First-principles data

Calculations on wurtzite CdO with DFT-PBEsol yield a ΔH_f of -1.0 eV per atom. Experiment gives CdO (monteponite, Fm-3m) a formation enthalpy of -258.2 kJ/mol.
Calculations on InScSr (100) [P4/nmm] (12.3 Å film) with DFT-PBEsol yield an E_vac − E_F of 3.2 eV.
With DFT-r2SCAN, we obtain for Be_{Si} (site 2 of 2) in orthorhombic FeSi2 (1 in 16) a cell spin magnetic moment of 1.969 μB and a maximum site-projected spin moment of 1.257 μB.
With DFT (LDA), we obtain for Sb_{Cd} (q = 0) in CdCaBaSb2 [Cmc21] (30-atom cell) (remark: doubtful: the moment doesn't fit the electron count, so bands are partly filled on this k-mesh) a cell spin magnetic moment of 0.658 μB and a maximum site-projected spin moment of 0.069 μB.
Calculations on an atomically thin sheet of SnZrSe4 [Cmc21] (2 layers) with MS-PBEl yield an electron affinity of 4.1 eV.
Calculations on Au_{Al} (site 1 of 2) in Zr2Al4C5 [R-3m] (1 in 12) with DFT-r2SCAN yield a substitution energy E_sub of 5.5 eV.
Calculations on Au_{Ge} in Ge2As2Te5 [P-3m1] (1 in 8) with r2SCAN+rVV10 yield an a of 4.102 Å, a lattice constant c of 16.59 Å, a mean dopant-site bond length (CN = 6) of 2.908 Å and a volume change per atom of -2.252 %.
With DFT-PBEsol, we obtain for MoYO3 (001) [Pnma] (10.4 Å film) (remark: not the ground state; doubtful) an E_vac − E_F of 3.7 eV.
Calculations on Hf5N4 (101) [I4/m] (11.5 Å film) with r2SCAN+SOC yield a density of electronic states g(E) within roughly 0.2 eV on either side of the Fermi level of 0.432 states/eV per atom.
With HSEsol, we obtain for RuPdGa2 [Fm-3m] a density of electronic states g(E) within roughly 0.4 eV on either side of the Fermi level of 0.313 states/eV per atom.
With r2SCAN+D3(BJ), we obtain for BiAuO2 (110) [P21/m] (9.2 Å film) an E_surf of 1.0 J m⁻².
Calculations on Vac_{Zr} (q = 0) in Ru7Zr4Ge6 [Im-3m] (34-atom cell) with DFT-HSE06 yield a density of electronic states g(E) within roughly 0.4 eV on either side of the Fermi level of 0.438 states/eV per atom.
With DFT-PBEsol, we obtain for a neutral Cs-on-K antisite in CsKZnSn [Amm2] (32-atom cell, from the pure elements) a ΔE_f of -0.1 eV.
With PBEsol+DMFT, we obtain for Re_{Mn} in MnZr3Sc3Sb2 [P-62m] (16.7% Re) a largest long-lived d-shell local moment in the paramagnetic state of 1.445 μB and a largest instantaneous d-electron local moment of 2.459 μB.
Calculations on In2Ni2Ca [C2/m] with DFT-PBEsol yield a calculated VBM–CBM gap of 0.0 eV.
With DFT-HSE06, we obtain for the (110) surface of Hf2ZrC3 [I4/mmm] (9.3 Å film) (remark: doubtful: it includes the strain energy of another functional's geometry) an E_surf of 1.8 J m⁻².
With r2SCAN+SOC, we obtain for ZnLiNaTe2 (11-20) [P3m1] (11.0 Å film) an electron affinity of 3.0 eV.
With r2SCAN+SOC, we obtain for Sb_{P} (q = 0) in Pt2La2SbP [P3m1] (24-atom cell) a density of electronic states g(E) within roughly 0.4 eV on either side of the Fermi level of 0.344 states/eV per atom.
With DD-r2SCANH, we obtain for B_{C} (site 1 of 2) in LaNaC2O6 [Pmc21] (1 in 8) (remark: doubtful) a cell spin magnetic moment of 1 μB.
With r2SCAN+D3(BJ), we obtain for Sc5S2 (100) [C2/c] (14.5 Å film) (remark: doubtful: it includes the strain energy of another functional's geometry) an E_surf of 1.7 J m⁻².
Calculations on S substituting for O (site 8 of 8) in HfTiSi2O8 [Pm] (1 in 32) with DFT-r2SCAN yield a calculated largest gap near E_F of 2.283 eV and a calculated energy of the lowest unoccupied state relative to the highest occupied state of 2.283 eV.
With SevenNet-l3i5 (machine-learned potential), we obtain for HfZr2Se3TeS2 [Cm] (remark: doubtful: it includes the strain energy of another functional's geometry) a ΔH_f of -1.3 eV per atom.
Calculations on TaTe2Br2 (110) [C2/m] (11.1 Å film) with DFT-r2SCAN yield a calculated VBM–CBM gap of 0.0 eV.
With DFT-HSE06, we obtain for O_{i} (q = 0) in K2RbCsOI2 [I4mm] (35-atom cell) a calculated largest gap near E_F of 2.595 eV and a calculated energy of the lowest unoccupied state relative to the highest occupied state of 2.595 eV.